Computed values

AgO2F6 in P-1, triclinic, at p = 1 GPa | BEEF-vdW | max. atomic spin moment ms: 0.441 μ_B
SnTi2 in Cmmm, orthorhombic | SG4 | mean density of states in a window of roughly ±0.2 eV centred on EF: 1.056 states/eV per atom
NaKAuP in Ama2 | BEEF-vdW | theoretical direct band gap: 1.089 eV
TaSi2C3 in I-4m2, tetragonal | optB88-vdW | ΔEf: 0.0 eV atom⁻¹